Calculated properties

When KAgO2 [Pmmm] is calculated with r2SCAN meta-GGA, the a-axis hole effective mass is 1.3 m0, the hole effective mass along the b axis is 1.9 m0 and the mh* (∥ c) is 4.0 m0.
When Sc2CoAl4Si2 [#139] is calculated with r2SCAN meta-GGA, the unscreened Drude plasma frequency ħω_p is 3.12 eV, the smallest principal value of unscreened ħω_p is 2.01 eV, the lowest plasmon energy is 16.60 eV, the solar absorptance αs (opaque) is 50 %, the luminous transmittance of a 10 nm thick film is 27 % and the spectral extent of optical hyperbolicity is 0.13 eV.
When C20H20Cl2MnN4O2 [P-1] is calculated with r²SCAN+rVV10, the minimum H–O interatomic distance is 0.98 Å, the minimum H–C interatomic distance is 1.08 Å, the minimum N–C interatomic distance is 1.33 Å, the C–C nearest-neighbor distance is 1.38 Å, the minimum Mn–O interatomic distance is 2.21 Å and the minimum H–Cl interatomic distance is 2.27 Å.
When ordered Ta0.8Nb0.2W [#123] is calculated with r2SCAN meta-GGA, the bulk resistivity times mean free path along the axis where the product is largest is 7.78 ×10⁻¹⁶ Ω m².
We ran r2SCAN meta-GGA on MgAu4Zn2Sn [#166] and found that its Au 5d electron count per atom (filled states) is 9.8, its barycentre of the filled part of the Au 5d band referenced to the Fermi energy is -5.02 eV, its Zn 3d electron count per atom (filled states) is 10, its barycentre of the filled part of the Zn 3d band referenced to the Fermi energy is -7.83 eV, its Sn 5s electron count per atom (filled states) is 1.8 and its barycentre of the filled part of the Sn 5s band referenced to the Fermi energy is -7.11 eV.
We ran r²SCAN+U on V2O3 [#2] and found that its G is 74.9 GPa, its Young's modulus of elasticity is 199 GPa, its Poisson coefficient is 0.33, its density is 4.79 g/cm³, its B is 190 GPa and its A^U is 0.48. In the lab, V2O3 (rhombohedral, R-3c) shows a density of 4.82 g/cm³. In the lab, V2O3 (α-Al2O3 type (trigonal), R-3c) shows a shear modulus of 80.18 GPa (single crystal, 273 K, Hill average, ultrasonic pulse), a Poisson's ratio of 0.294 (single crystal, 298 K, Hill average, ultrasonic pulse) and a bulk modulus of 167.82 GPa (single crystal, 298 K, isothermal, Hill average, ultrasonic pulse).
When orthorhombic beta-NaVO(PO4) is calculated with r²SCAN+U, the me* is 2.50 m0.
We ran r2SCAN meta-GGA on ScNi2Al4 [#62] and found that its imaginary part of the dielectric constant due to interband transitions at 3 eV is 17 and its imaginary part of the dielectric constant due to interband transitions at 5 eV is 9.9.
We ran HSE06 hybrid DFT on LuScCCl2 [#156] and found that its calculated E_gap is 1.6 eV.
We ran r2SCAN meta-GGA on Mg6Zn2Sn [#71] and found that its ε1 at 633 nm is -24 and its Im(ε) at 633 nm is 22.
When Li2O2 [#64] is calculated with r²SCAN shifted to the HSE06 gap, the refractive index along the a axis at 589 nm is 1.50, the nb(589 nm) is 1.63 and the index of refraction along c at a wavelength of 589 nm is 1.68.
We ran r2SCAN meta-GGA on Ti5VCo6 [Immm] and found that its average volume of titanium atoms by Bader partitioning is 9.7 Å³, its average volume of vanadium atoms by Bader partitioning is 11.3 Å³ and its average volume of cobalt atoms by Bader partitioning is 16.2 Å³.
When Yb2AlGe3 [Pnma] is calculated with r2SCAN meta-GGA, the g(EF) is 0.73 per eV per atom.
When ScNi [#221] is calculated with r2SCAN meta-GGA, the volume-normalized absorption cross section of a small nanosphere in water (400–700 nm) is 20 μm²/μm³ and the volume-normalized absorption cross section of a small nanosphere in water (700–1350 nm) is 9.1 μm²/μm³.
We ran r2SCAN meta-GGA on Ca3Cu4Sn4 [#12] and found that its Cu 3d electron count per atom (filled states) is 9.8, its barycentre of the filled part of the Cu 3d band referenced to the Fermi energy is -3.16 eV, its Sn 5s electron count per atom (filled states) is 1.6, its barycentre of the filled part of the Sn 5s band referenced to the Fermi energy is -7.54 eV, its Sn 5p electron count per atom (filled states) is 3.6 and its barycentre of the filled part of the Sn 5p band referenced to the Fermi energy is -2.44 eV.
We ran r2SCAN meta-GGA on NbO2 [#14] and found that its Nb 4d electron count per atom (filled states) is 2.8, its DOS-weighted average of E − E_VBM over occupied Nb 4d states is -4.58 eV, its O 2p electron count per atom (filled states) is 4.9 and its DOS-weighted average of E − E_VBM over occupied O 2p states is -5.12 eV.